Q: What does DFT-r2SCAN give for Cl at the Σ9 (114)[1-10] symmetric tilt grain boundary in bcc Mo (interstitial, 2.37 solute atoms per nm²)?
A: The nearest-neighbor Cl-Mo distance (shortest) is 2.35 angstrom, the q_Bader(Cl solute) is -0.90 e and the increase in normal expansion over the pure, solute-free grain boundary is 0.27 angstrom.